Compound	Space group	Theory	Electron effective mass [electron masses]
H4Hg2N2BrCl	Pmm2	DFT-r2SCAN	0.50